Computed values

amorphous form of InGaZnO₄, O atom (bonded to 1 Ga and 2 Zn; 2.91 Å from the defect) at interstitial H (charge +1; as a hydroxyl; nearest metals Ga at 2.5 Å, Ga at 2.6 Å, In at 2.6 Å, Ga at 2.9 Å and Zn at 3.1 Å) / HSE06 on r2SCAN geometries (remark: such values missed their lab check; a learned potential made the glass) / ¹⁷O quadrupolar coupling constant C_Q 5.16 MHz